Relaxed structures from a DFT study of the reaction O-H* + AlCl3 → O-AlCl2* + HCl (first ligand exchange) on hydroxylated α-Al2O3(0001), with 5.1 terminal OH and 5.1 bridging OH per nm²

They can include metastable forms, forms that only their symmetry keeps from distorting, and reference structures, such as a clean host or a free molecule. Many lattices were held, and may come from another functional. Learned potentials proposed many of the starting structures, and made any amorphous part.

A slab (57 Al, 3 Cl, 28 H and 98 O atoms), relaxed in r2SCAN+rVV10 with the first 56 atoms held:
186
Lattice="12.5758 0 0 -6.2879 10.891 0 0 0 27.5" pbc="T T F"
H 12.078 0.426 6
H 7.579 1.984 6.002
H 3.086 3.545 6.004
H -1.402 5.098 6.001
H 6.686 6.653 6.001
H 2.189 8.203 6
H -2.3 9.76 6
O 7.993 1.371 6.608
O 3.509 2.935 6.607
O -0.982 4.489 6.608
O 7.103 6.043 6.608
O 2.608 7.594 6.608
O -1.886 9.149 6.608
O 6.199 10.703 6.608
H 1.772 1.181 8.071
H 9.855 2.739 8.071
H 5.36 4.297 8.069
H 0.868 5.855 8.068
H -3.622 7.409 8.069
H 4.464 8.963 8.069
H -0.028 10.52 8.068
Al 7.934 1.521 8.303
Al 3.443 3.078 8.303
Al -1.048 4.633 8.303
Al 7.036 6.189 8.303
Al 2.545 7.744 8.303
Al -1.947 9.3 8.302
Al 6.138 10.855 8.303
O 1.209 1.086 8.858
O 9.293 2.642 8.858
O 4.803 4.198 8.859
O 0.311 5.755 8.858
O -4.18 7.31 8.858
O 3.904 8.866 8.857
O -0.588 10.422 8.857
O 10.981 0.625 9.012
O 3.784 1.529 9.037
O 6.489 2.181 9.012
O -0.707 3.085 9.038
O 1.997 3.737 9.011
O 7.378 4.64 9.038
O -2.493 5.293 9.012
O 2.887 6.196 9.038
O 5.591 6.848 9.012
O -1.605 7.752 9.038
O 1.1 8.405 9.012
O 6.479 9.307 9.038
O -3.392 9.96 9.012
O 1.988 10.864 9.038
Al 5.336 1.127 9.858
Al 0.844 2.683 9.858
Al 8.929 4.239 9.858
Al 4.438 5.794 9.858
Al -0.054 7.351 9.858
Al -4.545 8.906 9.858
Al 3.539 10.462 9.858
Al 2.734 0.515 10.202
Al 10.815 2.077 10.199
Al 6.328 3.634 10.206
Al 1.827 5.191 10.193
Al -2.66 6.748 10.203
Al 5.427 8.297 10.199
Al 0.929 9.857 10.201
O 4.31 0.084 11.103
O 6.752 0.551 11.145
O -0.192 1.632 11.105
O 2.254 2.097 11.112
O 5.121 2.515 11.141
O 7.903 3.189 11.119
O 10.337 3.652 11.132
O 0.619 4.066 11.124
O 3.405 4.752 11.082
O 5.851 5.223 11.119
O 8.71 5.63 11.138
O -1.094 6.308 11.097
O 1.35 6.777 11.109
O 4.212 7.187 11.13
O 6.999 7.862 11.1
O -3.141 8.333 11.126
O -0.279 8.753 11.131
O 2.499 9.426 11.104
O 4.943 9.88 11.118
O -4.764 10.297 11.138
O 9.601 0.966 11.153
Al 3.573 3.124 11.922
Al 2.667 7.778 11.945
Al 6.277 10.879 11.947
Al 8.065 1.555 11.985
Al -0.91 4.681 11.957
Al 7.178 6.236 11.955
Al -1.814 9.339 11.96
Al 0.925 2.589 12.442
Al 4.502 5.708 12.439
Al 5.408 1.041 12.47
Al 8.996 4.155 12.463
Al 0.003 7.258 12.459
Al -4.465 8.805 12.477
Al 3.586 10.344 12.45
O 2.243 3.592 13.237
O 8.392 0.119 13.348
O 11.197 0.455 13.263
O 1.079 0.958 13.313
O 3.86 1.632 13.285
O 6.752 2.06 13.313
O -0.618 3.204 13.274
O 4.697 4.069 13.264
O 7.454 4.754 13.269
O -2.27 5.109 13.304
O 0.221 5.604 13.25
O 2.962 6.306 13.261
O 5.817 6.719 13.278
O 8.281 7.177 13.332
O -1.532 7.888 13.256
O 1.318 8.279 13.265
O 3.772 8.717 13.283
O 6.553 9.409 13.281
O -3.159 9.85 13.296
O 9.205 2.518 13.382
O -0.695 10.325 13.35
Al 10.812 2.037 14.061
Al 2.631 0.552 14.249
Al 6.259 3.663 14.198
Al 1.782 5.193 14.208
Al 5.318 8.287 14.207
Al -2.683 6.722 14.311
Al 0.87 9.867 14.262
Al 3.655 3.059 14.481
Al 7.207 6.155 14.54
Al 2.698 7.709 14.531
Al -1.757 9.264 14.544
Al 8.174 1.522 14.638
Al -0.817 4.645 14.565
Al 6.316 10.78 14.563
H 0.424 2.102 15.264
O -0.379 1.552 15.382
O 5.205 2.665 15.352
O 0.725 4.185 15.36
O 6.025 5.111 15.392
O 8.707 5.764 15.416
O -1.268 6.163 15.365
O 1.544 6.678 15.411
O 4.246 7.282 15.389
O -2.916 8.238 15.413
O -0.218 8.871 15.416
O 2.348 9.329 15.407
O 5.133 9.732 15.393
O -4.711 10.426 15.409
O 6.997 0.489 15.497
O 2.477 2.055 15.465
O 3.174 4.556 15.476
O 6.83 7.754 15.527
O -2.136 10.878 15.547
O 9.784 1.1 15.609
O 7.853 3.179 15.586
O -1.942 3.499 15.576
Al 4.481 5.66 16.006
Al -0.028 7.213 16.007
Al 5.49 1.123 16.086
Al -4.377 8.854 16.108
H 7.243 3.056 16.33
Al 9.258 4.398 16.29
H 6.261 7.634 16.305
H 1.893 9.184 16.268
Al 3.736 10.276 16.298
H -2.699 10.777 16.333
Al 1.936 3.457 16.43
Al 11.02 2.102 16.748
H -1.795 6.121 17.595
O -2.553 5.449 17.713
O -0.423 6.99 17.7
O 2.835 9.65 17.683
O 5.085 1.405 17.754
O 4.407 5.558 17.762
O -4.462 8.869 17.818
H 3.761 2.624 17.898
O 3.108 3.374 17.897
Cl 11.483 0.337 18.023
Cl 0.155 3.202 17.971
H 3.653 4.24 18
Cl 9.23 2.817 18.116
H 4.1 6.314 18.268
H -3.984 8.207 18.319
H -0.126 7.539 18.425
H 5.332 0.854 18.497
H -2.314 4.929 18.491
H 3.074 9.939 18.563

A slab (57 Al, 2 Cl, 27 H and 98 O atoms), relaxed in r2SCAN+rVV10 with the first 56 atoms held:
184
Lattice="12.5758 0 0 -6.2879 10.891 0 0 0 27.5" pbc="T T F"
H 12.078 0.426 6
H 7.579 1.984 6.002
H 3.086 3.545 6.004
H -1.402 5.098 6.001
H 6.686 6.653 6.001
H 2.189 8.203 6
H -2.3 9.76 6
O 7.993 1.371 6.608
O 3.509 2.935 6.607
O -0.982 4.489 6.608
O 7.103 6.043 6.608
O 2.608 7.594 6.608
O -1.886 9.149 6.608
O 6.199 10.703 6.608
H 1.772 1.181 8.071
H 9.855 2.739 8.071
H 5.36 4.297 8.069
H 0.868 5.855 8.068
H -3.622 7.409 8.069
H 4.464 8.963 8.069
H -0.028 10.52 8.068
Al 7.934 1.521 8.303
Al 3.443 3.078 8.303
Al -1.048 4.633 8.303
Al 7.036 6.189 8.303
Al 2.545 7.744 8.303
Al -1.947 9.3 8.302
Al 6.138 10.855 8.303
O 1.209 1.086 8.858
O 9.293 2.642 8.858
O 4.803 4.198 8.859
O 0.311 5.755 8.858
O -4.18 7.31 8.858
O 3.904 8.866 8.857
O -0.588 10.422 8.857
O 10.981 0.625 9.012
O 3.784 1.529 9.037
O 6.489 2.181 9.012
O -0.707 3.085 9.038
O 1.997 3.737 9.011
O 7.378 4.64 9.038
O -2.493 5.293 9.012
O 2.887 6.196 9.038
O 5.591 6.848 9.012
O -1.605 7.752 9.038
O 1.1 8.405 9.012
O 6.479 9.307 9.038
O -3.392 9.96 9.012
O 1.988 10.864 9.038
Al 5.336 1.127 9.858
Al 0.844 2.683 9.858
Al 8.929 4.239 9.858
Al 4.438 5.794 9.858
Al -0.054 7.351 9.858
Al -4.545 8.906 9.858
Al 3.539 10.462 9.858
Al 2.725 0.525 10.197
Al 10.812 2.077 10.202
Al 6.327 3.632 10.205
Al 1.833 5.187 10.199
Al -2.661 6.74 10.201
Al 5.426 8.298 10.198
Al 0.938 9.86 10.201
O 4.305 0.084 11.098
O 6.746 0.55 11.137
O 9.597 0.959 11.128
O -0.191 1.641 11.083
O 2.252 2.114 11.108
O 5.119 2.518 11.142
O 7.891 3.193 11.109
O 10.33 3.668 11.124
O 0.621 4.088 11.133
O 3.406 4.749 11.098
O 5.844 5.212 11.124
O 8.71 5.635 11.141
O -1.088 6.311 11.113
O 1.351 6.774 11.133
O 4.222 7.183 11.133
O 7.005 7.854 11.094
O -3.128 8.324 11.135
O 2.497 9.412 11.11
O 4.943 9.876 11.108
O -4.763 10.29 11.126
O -0.278 8.744 11.152
Al 12.553 0.006 11.943
Al 3.575 3.117 11.947
Al -1.819 9.35 11.939
Al 8.081 1.57 11.975
Al -0.919 4.661 11.962
Al 7.168 6.217 11.951
Al 2.695 7.766 11.965
Al 0.895 2.586 12.446
Al 0.004 7.245 12.449
Al -4.489 8.82 12.446
Al 3.611 10.37 12.447
Al 5.4 1.054 12.456
Al 9.002 4.133 12.481
Al 4.508 5.683 12.468
O 11.196 0.47 13.243
O 1.105 0.937 13.228
O -0.631 3.224 13.247
O 8.357 0.099 13.287
O 3.846 1.639 13.251
O 6.713 2.006 13.334
O 9.197 2.492 13.305
O 2.223 3.605 13.269
O 4.688 4.061 13.332
O 7.459 4.755 13.277
O -2.256 5.187 13.304
O 0.182 5.646 13.35
O 2.97 6.312 13.276
O 5.829 6.71 13.278
O 8.272 7.202 13.324
O -1.5 7.868 13.343
O 1.318 8.26 13.3
O 3.768 8.728 13.293
O 6.557 9.412 13.255
O -3.143 9.827 13.28
O -0.695 10.303 13.331
Al 0.917 9.855 14.078
Al 2.625 0.552 14.179
Al 1.769 5.179 14.197
Al -2.761 6.759 14.212
Al 5.35 8.299 14.177
Al 10.789 2.041 14.306
Al 6.285 3.609 14.316
Al 3.604 3.028 14.527
Al 7.228 6.131 14.545
Al -1.78 9.313 14.538
Al 6.301 10.849 14.531
Al 8.138 1.538 14.594
Al -0.853 4.566 14.559
Al 2.763 7.769 14.601
O -0.368 1.499 15.328
O -4.689 10.417 15.343
O 9.633 1.07 15.442
O 2.439 1.995 15.403
O 5.107 2.621 15.394
O -2.027 3.56 15.405
O 0.7 4.175 15.413
O 6.072 5.109 15.434
O 8.79 5.759 15.399
O 1.624 6.621 15.395
O 4.302 7.292 15.391
O -0.179 8.909 15.44
O 5.167 9.709 15.36
O 4.176 0.044 15.502
O 7.715 3.073 15.473
O 3.25 4.625 15.512
O 6.864 7.73 15.505
O -2.886 8.243 15.463
O 6.968 0.349 15.563
O 2.359 9.334 15.596
O -1.188 6.182 15.684
Al 0.86 2.506 16.016
Al 0.185 7.263 16.022
Al 9.028 4.123 16.054
Al 4.599 5.73 16.103
Al -4.402 8.872 16.076
Al 5.534 1.189 16.248
Al 3.831 10.472 16.187
H -2.741 10.81 16.231
H 2.645 4.499 16.261
H 6.273 7.655 16.273
H -1.881 6.081 16.359
Al 0.932 9.748 16.735
H 7.011 2.825 16.87
O 6.422 2.304 17.522
O 11.432 0.033 17.638
H 11.896 0.916 17.622
O 0.644 8.044 17.568
O 0.541 2.258 17.715
O -4.813 9.066 17.74
H 5.887 10.289 17.654
O 9.027 4.203 17.784
O 4.422 5.783 17.81
Cl -0.922 10.594 18.042
H 7.01 1.912 18.183
H 1.316 7.682 18.155
Cl 2.399 10.555 18.205
H 9.69 3.693 18.252
H 1.176 2.285 18.43
H 4.938 5.203 18.371
H -4.598 8.454 18.445

A slab (57 Al, 2 Cl, 27 H and 98 O atoms), relaxed in r2SCAN+rVV10 with the first 56 atoms held:
184
Lattice="12.5758 0 0 -6.2879 10.891 0 0 0 27.5" pbc="T T F"
H 12.078 0.426 6
H 7.579 1.984 6.002
H 3.086 3.545 6.004
H -1.402 5.098 6.001
H 6.686 6.653 6.001
H 2.189 8.203 6
H -2.3 9.76 6
O 7.993 1.371 6.608
O 3.509 2.935 6.607
O -0.982 4.489 6.608
O 7.103 6.043 6.608
O 2.608 7.594 6.608
O -1.886 9.149 6.608
O 6.199 10.703 6.608
H 1.772 1.181 8.071
H 9.855 2.739 8.071
H 5.36 4.297 8.069
H 0.868 5.855 8.068
H -3.622 7.409 8.069
H 4.464 8.963 8.069
H -0.028 10.52 8.068
Al 7.934 1.521 8.303
Al 3.443 3.078 8.303
Al -1.048 4.633 8.303
Al 7.036 6.189 8.303
Al 2.545 7.744 8.303
Al -1.947 9.3 8.302
Al 6.138 10.855 8.303
O 1.209 1.086 8.858
O 9.293 2.642 8.858
O 4.803 4.198 8.859
O 0.311 5.755 8.858
O -4.18 7.31 8.858
O 3.904 8.866 8.857
O -0.588 10.422 8.857
O 10.981 0.625 9.012
O 3.784 1.529 9.037
O 6.489 2.181 9.012
O -0.707 3.085 9.038
O 1.997 3.737 9.011
O 7.378 4.64 9.038
O -2.493 5.293 9.012
O 2.887 6.196 9.038
O 5.591 6.848 9.012
O -1.605 7.752 9.038
O 1.1 8.405 9.012
O 6.479 9.307 9.038
O -3.392 9.96 9.012
O 1.988 10.864 9.038
Al 5.336 1.127 9.858
Al 0.844 2.683 9.858
Al 8.929 4.239 9.858
Al 4.438 5.794 9.858
Al -0.054 7.351 9.858
Al -4.545 8.906 9.858
Al 3.539 10.462 9.858
Al 2.725 0.525 10.198
Al 10.813 2.077 10.204
Al 6.324 3.633 10.203
Al 1.833 5.186 10.2
Al -2.663 6.741 10.2
Al 5.428 8.299 10.201
Al 0.938 9.859 10.197
O 4.304 0.082 11.097
O 6.744 0.545 11.125
O 9.601 0.956 11.129
O -0.192 1.641 11.092
O 2.249 2.111 11.111
O 5.116 2.52 11.134
O 7.892 3.194 11.104
O 10.333 3.67 11.124
O 0.618 4.083 11.138
O 3.406 4.749 11.097
O 5.844 5.215 11.125
O 8.711 5.637 11.14
O -1.092 6.31 11.111
O 1.35 6.772 11.128
O 4.222 7.185 11.134
O 7.005 7.857 11.1
O -3.131 8.326 11.136
O -0.278 8.742 11.147
O 2.5 9.411 11.105
O 4.948 9.881 11.119
O -4.763 10.293 11.133
Al 3.576 3.117 11.946
Al -1.818 9.346 11.94
Al 12.559 0.009 11.956
Al 8.076 1.568 11.961
Al -0.921 4.664 11.964
Al 7.17 6.217 11.956
Al 2.693 7.769 11.957
Al 5.396 1.048 12.448
Al 0 7.243 12.442
Al 0.895 2.59 12.453
Al 8.996 4.127 12.477
Al 4.511 5.687 12.47
Al -4.489 8.823 12.452
Al 3.618 10.376 12.451
O 3.854 1.644 13.245
O 8.353 0.09 13.277
O 11.207 0.479 13.275
O 1.095 0.945 13.256
O 6.704 1.994 13.304
O 9.209 2.483 13.282
O -0.64 3.208 13.27
O 2.226 3.61 13.264
O 4.691 4.066 13.333
O 7.46 4.771 13.27
O -2.265 5.179 13.31
O 0.17 5.643 13.334
O 2.968 6.31 13.273
O 5.829 6.72 13.284
O 8.273 7.205 13.336
O -1.503 7.871 13.332
O 1.317 8.254 13.287
O 3.769 8.733 13.295
O 6.56 9.417 13.27
O -3.144 9.833 13.284
O -0.692 10.298 13.322
Al 0.916 9.844 14.071
Al 2.64 0.557 14.19
Al 1.757 5.176 14.193
Al -2.758 6.762 14.208
Al 5.348 8.305 14.188
Al 10.781 2.043 14.32
Al 6.289 3.61 14.312
Al 3.616 3.035 14.527
Al -1.78 9.325 14.539
Al 8.13 1.53 14.56
Al -0.879 4.565 14.561
Al 7.229 6.14 14.556
Al 2.759 7.752 14.584
Al -6.263 10.852 14.553
O 9.624 1.058 15.416
O -0.347 1.506 15.445
O 2.448 1.992 15.368
O 5.109 2.649 15.415
O 7.691 3.05 15.367
O -2.048 3.561 15.443
O 0.679 4.195 15.38
O 6.073 5.12 15.435
O 8.795 5.747 15.428
O 1.615 6.62 15.382
O 4.296 7.297 15.388
O -0.186 8.899 15.43
O 5.159 9.719 15.376
O -4.684 10.419 15.361
O 4.209 0.062 15.498
O 3.244 4.622 15.529
O 6.875 7.742 15.536
O -2.877 8.237 15.454
O 6.983 0.342 15.572
O 2.33 9.317 15.57
O -1.207 6.184 15.658
Al 0.932 2.576 16.039
Al 8.947 4.067 16.015
Al 0.173 7.248 16.006
Al 4.597 5.733 16.103
Al -4.375 8.879 16.097
Al 3.752 10.429 16.147
H -2.683 10.831 16.248
Al 5.621 1.262 16.271
H 2.678 4.471 16.307
H -1.942 6.123 16.292
H 6.284 7.652 16.302
Al 0.9 9.725 16.732
H 11.708 0.952 16.839
O 11.251 0.311 17.487
H 7.26 2.891 17.584
O 0.6 8.018 17.56
O 6.48 2.246 17.695
O 8.611 3.876 17.731
O 0.993 2.727 17.756
O 4.425 5.843 17.806
O -4.637 9.065 17.786
H 5.669 10.601 17.774
Cl -0.931 10.596 18.04
H 1.27 7.661 18.153
Cl 2.389 10.417 18.225
H 1.404 2.064 18.311
H 9.295 3.549 18.319
H 4.853 5.225 18.399
H 6.666 1.726 18.487
H -4.351 8.447 18.458

A slab (57 Al, 2 Cl, 27 H and 98 O atoms), relaxed in r2SCAN+rVV10 with the first 56 atoms held:
184
Lattice="12.5758 0 0 -6.2879 10.891 0 0 0 27.5" pbc="T T F"
H 12.078 0.426 6.001
H 7.579 1.984 6.002
H 3.086 3.545 6.004
H -1.402 5.098 6.001
H 6.686 6.653 6.001
H 2.189 8.203 6
H -2.3 9.76 6
O 7.993 1.37 6.608
O 3.509 2.935 6.608
O -0.982 4.489 6.608
O 7.103 6.042 6.608
O 2.608 7.594 6.608
O -1.886 9.149 6.608
O 6.199 10.703 6.608
H 1.772 1.181 8.071
H 9.855 2.739 8.071
H 5.36 4.297 8.069
H 0.868 5.855 8.068
H -3.622 7.409 8.068
H 4.464 8.963 8.068
H -0.028 10.52 8.068
Al 7.934 1.521 8.303
Al 3.443 3.078 8.302
Al -1.048 4.634 8.303
Al 7.036 6.189 8.303
Al 2.545 7.744 8.302
Al -1.947 9.3 8.302
Al 6.138 10.856 8.303
O 1.209 1.086 8.858
O 9.294 2.642 8.858
O 4.803 4.198 8.859
O 0.311 5.755 8.858
O -4.18 7.31 8.858
O 3.904 8.866 8.857
O -0.588 10.422 8.856
O 10.981 0.625 9.012
O 3.784 1.529 9.038
O 6.489 2.181 9.012
O -0.707 3.085 9.038
O 1.997 3.737 9.012
O 7.378 4.64 9.038
O -2.493 5.293 9.012
O 2.887 6.196 9.038
O 5.591 6.848 9.012
O -1.605 7.752 9.038
O 1.1 8.405 9.012
O 6.479 9.307 9.038
O -3.392 9.96 9.012
O 1.988 10.864 9.038
Al 5.336 1.127 9.858
Al 0.844 2.683 9.858
Al 8.929 4.239 9.858
Al 4.438 5.794 9.858
Al -0.054 7.351 9.858
Al -4.545 8.906 9.858
Al 3.54 10.462 9.858
Al 2.725 0.524 10.197
Al 10.813 2.077 10.203
Al 6.327 3.633 10.205
Al 1.833 5.187 10.198
Al -2.663 6.74 10.199
Al 5.427 8.298 10.2
Al 0.938 9.86 10.2
O 4.306 0.082 11.095
O 6.747 0.549 11.135
O 9.602 0.958 11.134
O -0.192 1.639 11.088
O 2.249 2.11 11.109
O 5.121 2.518 11.139
O 7.892 3.192 11.108
O 10.33 3.667 11.124
O 0.62 4.084 11.134
O 3.407 4.748 11.095
O 5.845 5.213 11.125
O 8.709 5.635 11.14
O -1.091 6.31 11.107
O 1.351 6.774 11.127
O 4.222 7.185 11.133
O 7.003 7.856 11.097
O -3.131 8.324 11.133
O -0.279 8.743 11.148
O 2.499 9.413 11.107
O 4.946 9.881 11.119
O -4.764 10.292 11.132
Al 3.576 3.116 11.943
Al -1.821 9.347 11.935
Al 12.556 0.008 11.954
Al 8.081 1.569 11.974
Al -0.921 4.662 11.958
Al 7.169 6.218 11.955
Al 2.693 7.769 11.958
Al 0.896 2.588 12.448
Al 0.001 7.243 12.442
Al -4.492 8.819 12.449
Al 5.402 1.051 12.454
Al 8.998 4.13 12.48
Al 4.51 5.684 12.469
Al 3.614 10.375 12.453
O 3.85 1.637 13.239
O 8.354 0.095 13.284
O 11.204 0.479 13.275
O 1.091 0.942 13.251
O 6.713 2.004 13.331
O 9.195 2.491 13.304
O -0.635 3.206 13.256
O 2.229 3.607 13.26
O 4.69 4.063 13.331
O 7.457 4.756 13.277
O -2.26 5.181 13.3
O 0.175 5.643 13.33
O 2.968 6.309 13.271
O 5.827 6.714 13.282
O 8.268 7.201 13.325
O -1.505 7.866 13.329
O 1.316 8.256 13.289
O 3.766 8.731 13.294
O 6.556 9.415 13.267
O -3.146 9.828 13.277
O -0.695 10.299 13.328
Al 0.917 9.846 14.078
Al 2.631 0.549 14.178
Al 1.761 5.175 14.191
Al -2.763 6.757 14.21
Al 5.345 8.3 14.188
Al 10.785 2.042 14.32
Al 6.286 3.61 14.317
Al 3.614 3.03 14.52
Al -0.866 4.565 14.546
Al -1.782 9.308 14.531
Al 8.128 1.538 14.588
Al 7.224 6.133 14.551
Al 2.754 7.752 14.585
Al 6.308 10.846 14.552
O 9.624 1.058 15.426
O -0.344 1.498 15.445
O 2.45 1.982 15.363
O 5.112 2.614 15.388
O -2.029 3.552 15.406
O 0.688 4.188 15.365
O 6.065 5.11 15.434
O 8.788 5.753 15.398
O 1.615 6.616 15.381
O 4.292 7.293 15.384
O -2.884 8.233 15.446
O -0.19 8.893 15.432
O 5.153 9.716 15.372
O -4.687 10.409 15.355
O 4.177 0.035 15.5
O 7.712 3.07 15.471
O 3.25 4.612 15.534
O 6.864 7.733 15.529
O 6.964 0.34 15.568
O 2.325 9.318 15.573
O -1.204 6.175 15.665
Al 0.934 2.573 16.035
Al 0.174 7.242 16.012
Al 9.024 4.117 16.056
Al 4.593 5.734 16.107
Al -4.384 8.865 16.092
Al 5.531 1.185 16.249
Al 3.751 10.426 16.154
H -2.736 10.794 16.232
H 2.678 4.459 16.308
H -1.896 6.077 16.343
H 6.282 7.641 16.303
Al 0.892 9.723 16.74
H 11.719 0.934 16.847
H 7.005 2.826 16.887
O 11.264 0.291 17.492
O 6.414 2.299 17.526
O 0.606 8.016 17.562
O 0.997 2.754 17.747
O 9.027 4.184 17.784
O 4.446 5.86 17.809
O -4.66 9.051 17.778
H 5.681 10.576 17.772
Cl -0.931 10.587 18.041
H 6.99 1.92 18.203
H 1.258 7.655 18.171
Cl 2.381 10.451 18.217
H 1.387 2.103 18.33
H 9.697 3.683 18.252
H 4.878 5.246 18.404
H -4.378 8.433 18.451

A slab (57 Al, 2 Cl, 27 H and 98 O atoms), relaxed in r2SCAN+rVV10 with the first 56 atoms held:
184
Lattice="12.5758 0 0 -6.2879 10.891 0 0 0 27.5" pbc="T T F"
H 12.078 0.426 6
H 7.579 1.984 6.002
H 3.086 3.545 6.004
H -1.402 5.098 6.001
H 6.686 6.653 6.001
H 2.189 8.203 6
H -2.3 9.76 6
O 7.993 1.371 6.608
O 3.509 2.935 6.607
O -0.982 4.489 6.608
O 7.103 6.043 6.608
O 2.608 7.594 6.608
O -1.886 9.149 6.608
O 6.199 10.703 6.608
H 1.772 1.181 8.071
H 9.855 2.739 8.071
H 5.36 4.297 8.069
H 0.868 5.855 8.068
H -3.622 7.409 8.069
H 4.464 8.963 8.069
H -0.028 10.52 8.068
Al 7.934 1.521 8.303
Al 3.443 3.078 8.303
Al -1.048 4.633 8.303
Al 7.036 6.189 8.303
Al 2.545 7.744 8.303
Al -1.947 9.3 8.302
Al 6.138 10.855 8.303
O 1.209 1.086 8.858
O 9.293 2.642 8.858
O 4.803 4.198 8.859
O 0.311 5.755 8.858
O -4.18 7.31 8.858
O 3.904 8.866 8.857
O -0.588 10.422 8.857
O 10.981 0.625 9.012
O 3.784 1.529 9.037
O 6.489 2.181 9.012
O -0.707 3.085 9.038
O 1.997 3.737 9.011
O 7.378 4.64 9.038
O -2.493 5.293 9.012
O 2.887 6.196 9.038
O 5.591 6.848 9.012
O -1.605 7.752 9.038
O 1.1 8.405 9.012
O 6.479 9.307 9.038
O -3.392 9.96 9.012
O 1.988 10.864 9.038
Al 5.336 1.127 9.858
Al 0.844 2.683 9.858
Al 8.929 4.239 9.858
Al 4.438 5.794 9.858
Al -0.054 7.351 9.858
Al -4.545 8.906 9.858
Al 3.539 10.462 9.858
Al 2.733 0.521 10.202
Al 10.812 2.079 10.196
Al 6.322 3.634 10.201
Al 1.833 5.189 10.2
Al -2.659 6.745 10.205
Al 5.43 8.296 10.204
Al 0.935 9.855 10.197
O 4.3 0.077 11.104
O 6.737 0.542 11.111
O 9.607 0.96 11.124
O -0.188 1.638 11.093
O 2.253 2.106 11.125
O 5.107 2.519 11.13
O 7.893 3.198 11.089
O 10.338 3.67 11.119
O 0.621 4.078 11.138
O 3.406 4.75 11.098
O 5.846 5.217 11.131
O 8.709 5.637 11.147
O -1.089 6.307 11.104
O 1.352 6.77 11.127
O 4.222 7.187 11.14
O 7.007 7.857 11.11
O -3.133 8.33 11.145
O -0.273 8.742 11.146
O 2.51 9.409 11.09
O 4.951 9.88 11.123
O -4.76 10.298 11.145
Al 12.558 0.004 11.943
Al 8.062 1.56 11.936
Al 3.582 3.123 11.95
Al 2.683 7.779 11.949
Al -0.92 4.675 11.954
Al 7.169 6.221 11.976
Al -1.805 9.338 11.975
Al 5.398 1.033 12.448
Al 0.907 2.596 12.444
Al 3.604 10.369 12.445
Al 8.984 4.147 12.454
Al 4.516 5.691 12.47
Al 0.011 7.255 12.462
Al -4.467 8.804 12.472
O 8.353 0.071 13.241
O 6.703 2.028 13.25
O 9.191 2.502 13.247
O 11.227 0.479 13.269
O 1.074 0.963 13.3
O 3.86 1.626 13.273
O -0.63 3.187 13.269
O 2.23 3.6 13.276
O 4.689 4.063 13.329
O 7.46 4.769 13.286
O -2.268 5.154 13.306
O 0.179 5.622 13.318
O 2.969 6.3 13.269
O 5.836 6.721 13.293
O -1.522 7.858 13.295
O 1.346 8.267 13.281
O 3.78 8.744 13.312
O 6.57 9.409 13.278
O -3.144 9.836 13.322
O -0.719 10.294 13.324
O 8.284 7.182 13.367
Al 2.631 0.543 14.174
Al 10.736 2.064 14.178
Al 1.756 5.184 14.215
Al 5.35 8.301 14.203
Al 0.871 9.852 14.178
Al 6.287 3.614 14.302
Al -2.722 6.736 14.251
Al 8.118 1.508 14.508
Al 3.628 3.035 14.534
Al 2.75 7.697 14.547
Al -6.231 10.801 14.54
Al -0.86 4.571 14.552
Al 7.239 6.134 14.592
Al -1.725 9.27 14.595
O 9.676 1.075 15.313
O 7.02 0.375 15.365
O 2.482 1.964 15.392
O 5.126 2.648 15.417
O 7.67 3.02 15.38
O -2.01 3.515 15.414
O 0.69 4.168 15.38
O 1.596 6.639 15.397
O 4.304 7.306 15.365
O -2.878 8.196 15.438
O -0.162 8.833 15.372
O 5.195 9.754 15.405
O -4.659 10.418 15.367
O -0.321 1.493 15.533
O 3.24 4.627 15.505
O 6.057 5.124 15.451
O 8.785 5.675 15.486
O -1.217 6.171 15.551
O 6.896 7.748 15.582
O 2.414 9.284 15.584
O -1.967 10.862 15.75
Al 8.978 3.981 15.965
Al 5.683 1.174 16.078
Al 1.029 2.614 16.099
Al 4.578 5.754 16.11
Al 0.152 7.285 16.11
Al -4.327 8.879 16.123
Al 3.746 10.446 16.079
H 11.726 1.356 16.34
H 2.717 4.557 16.324
H -1.805 6.046 16.315
H 6.297 7.668 16.342
H 1.786 9.2 16.322
H -2.684 10.85 16.405
O 10.065 0.012 17.729
O 8.945 3.239 17.673
O 6.266 1.489 17.786
H 9.703 2.642 17.785
O 0.891 2.688 17.798
O 4.158 5.875 17.757
O 0.078 7.434 17.808
O -4.359 9.103 17.815
H 6.347 0.69 18.332
H 1.242 2.034 18.402
H 4.573 5.35 18.443
H 0.598 6.88 18.392
H -3.978 8.488 18.442
H 4.057 10.382 18.482
Al 7.488 2.645 18.57
Cl 6.557 4.449 19.123
Cl 8.127 1.417 20.163
